Simulation summary

r2SCAN ΔSCF run on low-density a-InGaZnO4 (ρ = 5.53 g/cm³), O atom (neighbours Zn at 1.88 Å (which has 3 O), Ga at 1.89 Å (4 O), Zn at 2.07 Å (4 O), Zn at 2.09 Å (4 O); 2.21 Å from the defect) at an O vacancy (charge +2; the missing O was bonded to 2 Ga and 3 Zn; nearest metals Zn at 2.1 Å, Ga at 2.2 Å, Zn at 2.4 Å, Zn at 2.4 Å and Ga at 2.8 Å) (remark: not checked against measurements; a learned potential made the glass; includes a lasting rearrangement of the glass; without the cell's charged background, about 0.2 eV higher per unit of positive charge) finished: O 1s binding energy relative to the average for oxygen in the defect-free film = 1.09 eV